First-principles data

- orthorhombic HfTi2Cu4Si4 (#44), under biaxial strain of -0.5% in the (010) plane: r²SCAN longest distance from Cu to its first shell of neighbours 2.480 Å, strain normal to the (010) plane 0.454 %
- monoclinic Ru6CuRhAl16 (#12), under biaxial strain of +3% in the (001) plane: r²SCAN longest distance from Cu to its first shell of neighbours 3.271 Å, strain normal to the (001) plane -2.590 %
- monoclinic Ag5Cu3 (#10), under biaxial strain of +1.6% in the (001) plane: r²SCAN longest distance from Cu to its first shell of neighbours 3.220 Å, strain normal to the (001) plane -2.068 %
- orthorhombic Sc3CuO (#63), at 3 gigapascals: r²SCAN longest distance from Cu to its first shell of neighbours 2.970 Å, change in volume -2.663 %
- CuBi (Pmma), +2% biaxial strain in the (001) plane: r2SCAN+D3(BJ) longest distance from Cu to its first shell of neighbours 3.218 Å, strain normal to the (001) plane -1.497 %
- CuSn2Sb3 (Cm), -1% biaxial strain in the (001) plane: r²SCAN longest distance from Cu to its first shell of neighbours 2.562 Å, strain normal to the (001) plane 0.638 %
- lapieite (CuNiSbS3), under biaxial strain of +0.5% in the (001) plane: r²SCAN longest distance from Cu to its first shell of neighbours 2.283 Å, strain normal to the (001) plane -0.409 %
- Ir2NiCu2Al5 (Cm), -3% biaxial strain in the (010) plane: r²SCAN longest distance from Cu to its first shell of neighbours 2.752 Å, strain normal to the (010) plane 1.697 %